r²SCAN-L predicts that a neutral S vacancy defect in spinel nickel cobalt sulphide (28-atom cell) has a density of states within about 0.4 eV of the Fermi level of 0.668 states/eV per atom.